DFT results

At the DFT-HSE06 level, a neutral B self-interstitial in orthorhombic NbScB₃ [Cmcm] (periodic cell with 50 atoms) shows a density of states within about 0.4 eV of the Fermi level of 0.226 states/eV per atom. According to OFR2, Sn substituting for P in Ga3AlP4 [I-42m] (1 in 16) (remark: doubtful: it includes the strain energy of another functional's geometry) has a substitution energy of 2.27 eV. According to B1WC, monoclinic ordered Al₂Se₁.₅S₀.₅Te [Cm] has a volume of 27.0 Å³/atom. According to r2SCAN-L, tetragonal AgBF₅ [P4/n] has a density of states within about 0.4 eV of the Fermi level of 0.147 states/eV per atom. According to r2SCAN+rVV10, tetragonal AlCuBaSi₂ (100) [I4̄m2] (film 8.7 angstroms in thickness) has a surface energy of 0.99 J/m2. At the DFT-PBEsol level, tetragonal CoRh₄Ir₅ (110) [P4/mmm] (film 7.6 angstroms in thickness) shows a mean distance to the nearest neighbour of 2.575 Å, a distance between the film's outermost nuclei of 5.614 Å and a shortest distance between two atoms of 2.470 Å. At the DFT (LDA) level, a neutral Ge vacancy (next to 3 Ca and 6 Mg) in CaMgGe [P31m] (27-atom cell) shows a computed gap between filled and empty levels of 0.000 eV. At the DFT-HSE06 level, orthorhombic Al₂PdCaSi [Fmm2] shows a volume of 18.5 Å³/atom. According to HSE06+D3(BJ), a neutral S antisite on the Se site (site 1 of 3) in triclinic ordered GaSe₀.₃₇₅S₀.₆₂₅ [P1] (32-atom host supercell, chemical potentials taken from the elemental phases) (remark: doubtful: it includes the strain energy of another functional's geometry) has a formation energy of -0.37 eV. According to HISS+SOC, orthorhombic BiF₃ (100) [Cmcm] (film 9.5 angstroms in thickness) has a computed band gap of 5.92 eV. According to SG4, Ba3TaN3 [Cmcm] (remark: doubtful: it includes the strain energy of another functional's geometry) has a formation energy of -0.79 eV/atom. At the DFT-HSE06 level, Tl on the Al site (12-fold site) in monoclinic Al₁₁Sr₃ [C2/m] (1 in every 22 substituted) shows a density of states within about 0.4 eV of the Fermi level of 0.328 states/eV per atom. According to DFT-r2SCAN, orthorhombic Ni₅MgP₂ (010) [Immm] (film 6.4 angstroms in thickness) has a surface energy of 1.83 J/m2. According to DFT-HSE06, a neutral Zr vacancy (12-fold site) in cubic Zr₄N [Pm3̄m] (periodic cell with 40 atoms) has a density of states within about 0.4 eV of the Fermi level of 0.669 states/eV per atom. At the DFT-r2SCAN level, a neutral Ga vacancy in tetragonal AlGa₂LaMg [I4̄m2] (periodic cell with 25 atoms) shows a mean outward shift of the defect site's first shell of neighbours of -0.129 Å and a largest shift of a host atom of 0.365 Å. At the MACE-MPA-0 (machine-learned potential) level, orthorhombic ordered Sc₂In₀.₅Al₀.₅ [Amm2] shows a volume of 22.4 Å³/atom. At the DFT-HSE06 level, a neutral Zr vacancy (14-fold site) in hexagonal Ga₂NiZr₆ [P6̄2m] (27-atom host supercell, chemical potentials taken from the elemental phases) (remark: doubtful: it includes the strain energy of another functional's geometry) shows a formation energy of 2.92 eV. According to DFT-PBEsol, Na on the Sn site in yuanjiangite (SnAu) (1 in every 16 substituted) (remark: doubtful) has a substitution energy of 0.05 eV. At the r2SCAN+D4 level, the (11-20) surface of Ca2AuO2Br [R-3m] (9.4 Å film) shows a surface energy of 0.83 J/m2. At the DFT-HSE06 level, Co2Ru4Ge2Si [Amm2] (remark: doubtful: the cell isn't fully relaxed) shows a computed band gap of 0.00 eV. According to r2SCAN+D3(BJ), a neutral Se vacancy (site 5 of 6) in trigonal ordered HfS₀.₂₅Se₁.₅Te₀.₂₅ [P3m1] (periodic cell with 36 atoms) has a density of states within about 0.4 eV of the Fermi level of 0.318 states/eV per atom. According to HISS, a neutral Ni vacancy (16-fold site) in MgNi3 [P-4m2] (24-atom cell) has a density of states within about 0.4 eV of the Fermi level of 0.557 states/eV per atom. At the DFT-HSE06 level, monoclinic Bi₃AsSe₃ (010) [P2₁/m] (film 8.4 angstroms in thickness) shows a computed band gap of 0.95 eV. According to HISS, monoclinic HgRbF₂Br (110) [P2₁/m] (film 15.6 angstroms in thickness) has an electron affinity of 3.66 eV. According to DFT-HSE06, Au on the Cu site in rhombohedral CuIrBa₂ [R3m] (1 in every 7 substituted) has a substitution energy of -0.54 eV. According to DFT-HSE06, Ag on the Ni site (site 2 of 3) in rhombohedral Ni₅Ba₆O₁₅ [R32] (1 in every 5 substituted) (remark: doubtful) has a computed widest gap near the Fermi level of 1.780 eV. At the rMS-RPBEl level, monoclinic Nb₂Sr₂O₇ (110) [C2/m] (film 16.9 angstroms in thickness) shows an electron affinity of 1.74 eV. At the r2SCAN+D3(BJ) level, a neutral O vacancy (site 4 of 4) in orthorhombic Zn₆CdO₇ [Imm2] (28-atom host supercell, chemical potentials taken from the elemental phases) shows a formation energy of 3.02 eV. According to DFT-HSE06, BeTlCl3 [C2/m] has a computed band gap of 5.23 eV. According to DFT (LDA), Br on the O site in VO₂(R) (1 in every 16 substituted) (remark: doubtful: it includes the strain energy of another functional's geometry) has a substitution energy of 5.28 eV. At the DFT-r2SCAN level, a neutral Bi self-interstitial in cubic Y₄Sb₃Bi [Pm3̄m] (32-atom host supercell, chemical potentials taken from the elemental phases) shows a formation energy of 4.58 eV. According to GAM, orthorhombic GaZn₆Ag₃B₂O₁₂ [I222] (remark: doubtful: it includes the strain energy of another functional's geometry) has an energy of mixing from AgZn2BO4 and AgZn2GaO4 in the I-42m structure of 12.02 meV/atom.